First-principles data

Cs3 Pa1 Pb2 Te6 in C2/m
functional: r²SCAN+rVV10
calculated least direct gap: 1.32 eV
calculated band gap with spin-orbit coupling: 1.12 eV

Fe1 In2 Pd8 in Immm
functional: DFT (r2SCAN)
field gradient Vzz (Fe): 3.12 ×10²¹ V/m²
field gradient's asymmetry (Fe): 0.26
field gradient Vzz (In): -5.83 ×10²¹ V/m²
field gradient's asymmetry (In): 0.34
quadrupole coupling size (In): 109 MHz
highest NQR line (In): 18.0 MHz

N2 Sc1 V1 in P6_3/mmc
functional: DFT (r2SCAN)
electrons per atom (filled shells, Sc 3d): 1.5
band centre from the valence band top (filled shells, Sc 3d): -4.85 eV
electrons per atom (filled shells, V 3d): 3.5
band centre from the valence band top (filled shells, V 3d): -3.38 eV
electrons per atom (filled shells, N 2p): 4.1
band centre from the valence band top (filled shells, N 2p): -5.18 eV

Al1 Ir1 Y1 in Pbcm
functional: DFT (r2SCAN)
reflectance (450 nm): 47 %
reflectance (550 nm): 51 %
reflectance (633 nm): 53 %
reflectance (650 nm): 53 %